SiO2/Si(110) interface, Si atom (bonded to 3 O at 1.61 to 1.64 Å and 1 Si at 2.31 Å; 1.5 Å from the defect's centre; 2.1 Å into the amorphous SiO2 from the interface) at an O vacancy (charge 0; 2.5 Å into the amorphous SiO2 from the interface) in a stack
functional: HSE06 ΔSCF
remark: atoms' shifts narrowly missed their lab check; one small model of the interface; the frozen core made Si's shifts 12% too large in test molecules
change in the same atom's Si 2p binding energy on introducing the defect: -0.79 eV

a-SiO2/β-Ga2O3(-201), Si atom (bonded to 4 O at 1.60 to 1.63 Å; 6.0 Å into the amorphous SiO2 from the interface) in a stack
functional: HSE06 ΔSCF
remark: atoms' shifts narrowly missed their lab check; one small model of the interface; the frozen core made Si's shifts 12% too large in test molecules
ΔE_B(Si 2p) referenced to the average line position inside the a-SiO2 layer: -0.12 eV

c-Si, rhodium interstitial defect (Rh_i), charge -1, atom: Si with 4 Si at 2.31 to 2.41 Å and 1 Rh at 2.37 Å, 2.4 Å from the defect
functional: r2SCAN ΔSCF
remark: such values missed their lab check; one k-point can split like atoms by about 0.3 eV; the frozen core may make Si's shifts 10 to 20% too large
Si 2p XPS chemical shift relative to the defect-free host: -0.46 eV
initial-state Si 2p binding-energy shift with respect to the pristine crystal: -0.38 eV
final-state contribution to the Si 2p core-level shift relative to the perfect crystal: -0.08 eV

ZnGaInO4 in No. 10, silicon-on-gallium substitution neighboring a magnesium-on-zinc substitution (SiGa–MgZn), Ga and Zn ordered in rows, charge +1, atom: Si with 4 O at 1.63 to 1.68 Å, part of the defect
functional: PBEsol ΔSCF on r2SCAN geometries
remark: such values missed their lab check; the frozen core may make Si's shifts 10 to 20% too large
Si 2p core-level shift with respect to Si_Ga in the +1 charge state: 0.00 eV

Si3N4 on the polar planes of Al0.25Ga0.75N, Si atom (bonded to 4 N at 1.64 to 1.82 Å; 2.0 Å from the defect's centre; 3.0 Å into the amorphous Si3N4 from the interface at the N face (000-1) of Al0.25Ga0.75N) at an N vacancy (charge -1; 2.3 Å into the amorphous Si3N4 from the interface at the N face (000-1) of Al0.25Ga0.75N) in a stack
functional: r2SCAN ΔSCF on HSE06 geometries
remark: atoms' shifts narrowly missed their lab check; one small model of the interface; includes a wider rearrangement of the stack; a bond of the stack has broken; the frozen core made Si's shifts 12% too large in test molecules
Si 2p core-electron binding energy shift (ΔCEBE), zeroed at the interior average of the amorphous Si3N4 film without the defect: -1.45 eV

SiO2 on Si3N4, Si atom (bonded to 3 O at 1.66 to 1.67 Å; 1.7 Å from the defect's centre; 3.7 Å into the amorphous SiO2 from the interface) at an O vacancy (charge -1; spin moment 1 μB; 2.7 Å into the amorphous SiO2 from the interface) in a stack
functional: r2SCAN ΔSCF on HSE06 geometries
remark: atoms' shifts narrowly missed their lab check; one small model of the interface; the mean of any spin-split line; the frozen core made Si's shifts 12% too large in test molecules; includes this model's interface dipole
Si 2p core-electron binding energy shift (ΔCEBE), zeroed at the interior average of the amorphous Si3N4 film without the defect: -1.86 eV

SiO2 on strain-relaxed Si0.75Ge0.25(001), Si atom (bonded to 2 O at 1.62 to 1.65 Å, 1 Si at 2.37 Å and 1 Ge at 2.43 Å; 1.0 Å into the Si0.75Ge0.25 from the interface) in a stack
functional: r2SCAN ΔSCF on HSE06 geometries
remark: atoms' shifts narrowly missed their lab check; one small model of the interface; the alloy is an ordered stand-in; the frozen core made Si's shifts 12% too large in test molecules
Si 2p core-electron binding energy shift (ΔCEBE), with the Si0.75Ge0.25 interior average set to zero: 2.05 eV

SiO2 on polar 4H-SiC surfaces, Si atom (bonded to 3 O at 1.61 to 1.62 Å and 1 C at 1.88 Å; 1.2 Å into the amorphous SiO2 from the interface at the C face (000-1) of 4H-SiC) in a stack
functional: r2SCAN ΔSCF on HSE06 geometries
remark: atoms' shifts narrowly missed their lab check; one small model of the interface; the frozen core made Si's shifts 12% too large in test molecules; includes this model's interface dipole
Si 2p CLS vs. mean BE inside 4H-SiC: 1.78 eV

beta-Si3N4, oxygen-on-nitrogen substitution neighboring a germanium-on-silicon substitution (ON–GeSi), charge -1, on the N site with 3 Si at 1.73 Å, atom: Si with 1 O at 1.63 Å and 3 N at 1.73 to 1.74 Å, 1.6 Å from the defect
functional: HSE06 ΔSCF on r2SCAN geometries
remark: such values missed their lab check; the frozen core may make Si's shifts 10 to 20% too large
Si 2p XPS chemical shift relative to the defect-free host: -0.11 eV

Si0.75Ge0.25(001) channel strained to Si with HfO2/SiO2 as gate dielectric, Si atom (bonded to 3 Si at 2.34 to 2.35 Å and 1 Ge at 2.41 Å; 2.4 Å from the defect's centre; 6.0 Å into the Si0.75Ge0.25 from the Si0.75Ge0.25/SiO2 interface at the channel's lower face) at interstitial H (charge -1; 7.5 Å into the Si0.75Ge0.25 from the Si0.75Ge0.25/SiO2 interface at the channel's lower face) in a stack
functional: PBEsol ΔSCF on HSE06 geometries
remark: atoms' shifts narrowly missed their lab check; one small model of the interface; the alloy is an ordered stand-in; the frozen core made Si's shifts 12% too large in test molecules
Si 2p core-level shift (CLS) from the mean binding energy inside the Si0.75Ge0.25 in the absence of the defect: -0.23 eV
initial-state component of the Si 2p binding-energy shift, referenced to the average peak position inside the pristine Si0.75Ge0.25: -0.23 eV
Si 2p CLS, final-state term (zero at the mean line inside defect-free Si0.75Ge0.25): 0.00 eV

4H-SiC, native carbon interstitial neighboring a native carbon interstitial (C_i–C_i), 4H polytype, charge 0, on the C site with 4 Si at 1.88 to 1.90 Å, atom: Si with 5 C at 1.71 to 2.16 Å, 1.7 Å from the defect
functional: HSE06 ΔSCF on r2SCAN geometries
remark: such values missed their lab check; the frozen core may make Si's shifts 10 to 20% too large
Si 2p binding energy shift with respect to the corresponding site in the pristine bulk: -0.90 eV
Si 2p core-level binding energy shift relative to the average over Si sites in the perfect crystal: -0.88 eV

alpha-quartz SiO2 in P3221, interstitial H, charge +1, atom: Si with 4 O at 1.58 to 1.76 Å, 2.3 Å from the defect
functional: HSE06 ΔSCF on r2SCAN geometries
remark: such values missed their lab check; the frozen core may make Si's shifts 10 to 20% too large
Si 2p XPS chemical shift relative to the defect-free host: 1.75 eV